Computed values

molybdenum (Mo) in Im-3m, cubic, cleavage along a (100) plane doped with Al at Mo sites, Al areal density 2.52 nm⁻², i.e. 1 per 4 in-plane primitive cells, uncharged cell, interlayer spacing 1.58 Å at the cut
functional: RPBE on rescaled r²SCAN geometries
remark: the same calculation in r2SCAN missed its lab check; may be of another magnetic state
change in relaxed work of separation per Al atom (bulk-to-surface segregation energy, negative if embrittling): -1.16 eV
relative change in relaxed cleavage energy compared with the pristine crystal: -7.8 %